r2SCAN+rVV10 gives AgAuSe (space group P21) a rms displacement at 298 K (Ag, a) of 0.205 Å, a rms displacement at 298 K (Ag, b) of 0.128 Å, a rms displacement at 298 K (Ag, c) of 0.122 Å, a rms displacement at 298 K (Au, a) of 0.173 Å, a rms displacement at 298 K (Au, b) of 0.110 Å and a rms displacement at 298 K (Au, c) of 0.117 Å.
r²SCAN gives Zr4Rh7Ge6 (space group Im-3m) a phonon energy below which half of the resistivity at 77 K lies of 16 meV.
HSE06 with spin–orbit coupling predicts that holes in Ba3In2WO9 (space group P-3m1) has a highest power factor over relaxation time (300 K) of 19 ×10¹⁰ W/(m K² s), a highest power factor over relaxation time (600 K) of 35 ×10¹⁰ W/(m K² s) and a highest power factor over relaxation time (900 K) of 42 ×10¹⁰ W/(m K² s).
r2SCAN+rVV10 gives MnP2S6 (space group C2) (at a temperature of 600 K) a lattice thermal conductivity within one 100 nm grain (a) of 4.6 W/(m K), a lattice thermal conductivity within one 100 nm grain (b) of 4.5 W/(m K) and a lattice thermal conductivity within one 100 nm grain (c) of 1.1 W/(m K).
r2SCAN with spin–orbit coupling gives n-type conduction in InAlO3 (space group Pnma) a Seebeck coefficient at 900 K (doping 1e+18 per cm³) of -485 μV/K, a Seebeck coefficient at 900 K (doping 1e+19 per cm³) of -290 μV/K and a Seebeck coefficient at 900 K (doping 1e+20 per cm³) of -120 μV/K.
r²SCAN gives ordered Sr0.5Ca0.5AgP (space group P-3m1) (remark: without LO-TO splitting) a highest zone-center phonon frequency of 252 cm-1.
r²SCAN predicts that Ag2GaBSe4 (space group I-4) has a mean phonon frequency (Ag) of 73 cm-1, a mean phonon frequency (Ga) of 172 cm-1, a mean phonon frequency (B) of 515 cm-1 and a mean phonon frequency (Se) of 163 cm-1.
r2SCAN+rVV10 and r2SCAN predicts that Ba2MgSbAs (space group Cmc21) has an electron Frohlich coupling of 1.01, an electron polaron binding of 20 meV, an electron polaron mass of 0.46 m_e, a hole Frohlich coupling of 1.04, a hole polaron binding of 21 meV and a hole polaron mass of 0.51 m_e.
r²SCAN gives NaHoS2 (space group R-3m) a static dielectric constant of 12.5.
r2SCAN+rVV10 and r2SCAN gives C4H2N5O6Rb (space group Pc) (remark: signs depend on the cell's orientation) a piezoelectric strain coefficient (d31) of -3.2 pC/N, a piezoelectric strain coefficient (d32) of 5.5 pC/N, a piezoelectric strain coefficient (d33) of 0.7 pC/N and a piezoelectric strain coefficient (d35) of -3.9 pC/N.
r2SCAN with spin–orbit coupling gives holes in AgGa5Te8 (space group C2) (remark: The undoped crystal's own electrons and holes change the coefficient by 10 μV/K or more up to 10¹⁸ per cm³ at 300 K, up to 10¹⁹ at 600 K and up to 10²⁰ at 900 K, and the second set's often at heavier doping and lower temperature too. Those values, of which some even have their sign reversed, hang on the gap, and on giving electrons and holes the same relaxation time. r2SCAN usually makes a gap too narrow. HSE06 gives these bands a gap of 0.56 eV) a Seebeck coefficient at 300 K (doping 1e+18 per cm³) of 379 μV/K, a Seebeck coefficient at 300 K (doping 1e+19 per cm³) of 224 μV/K, a Seebeck coefficient at 300 K (doping 1e+20 per cm³) of 118 μV/K and a Seebeck coefficient at 300 K (doping 1e+21 per cm³) of 33 μV/K.
r2SCAN+rVV10 predicts that CdS (space group R3m) has a highest phonon frequency of 301 cm-1, a mean phonon frequency of 175 cm-1, a Debye temperature of the mean phonon frequency of 335 K, a widest phonon gap of 86 cm-1, a zero point energy of 32.5 meV/atom and an isochoric specific heat at 298 K of 0.320 J/(g K). In experiments on CdS (P63mc), the Debye temperature is 219 K.
r²SCAN predicts that SrCaTi2N4 (space group P4mm) (remark: signs depend on the cell's orientation) has a Pockels coefficient (r51) of -1.03 pm/V, a Pockels coefficient (r13) of -0.34 pm/V and a Pockels coefficient (r33) of 0.05 pm/V.
r2SCAN with spin–orbit coupling predicts that n-type conduction in cubic ThO2 has a highest power factor over relaxation time (300 K) of 68 ×10¹⁰ W/(m K² s), a highest power factor over relaxation time (600 K) of 96 ×10¹⁰ W/(m K² s) and a highest power factor over relaxation time (900 K) of 110 ×10¹⁰ W/(m K² s).
HSE06 with spin–orbit coupling gives ZnTe (space group P6422) a undoped carriers of each sign (900 K) of 1.2e+16 per cm³.
r2SCAN with spin–orbit coupling predicts that holes in MgSiO3 (space group Pbca) (remark: The holes are so heavy that they may hop rather than move in bands, which the calculation assumes) has a Seebeck coefficient at 900 K (doping 1e+18 per cm³) of 798 μV/K, a Seebeck coefficient at 900 K (doping 1e+19 per cm³) of 600 μV/K, a Seebeck coefficient at 900 K (doping 1e+20 per cm³) of 401 μV/K and a Seebeck coefficient at 900 K (doping 1e+21 per cm³) of 200 μV/K.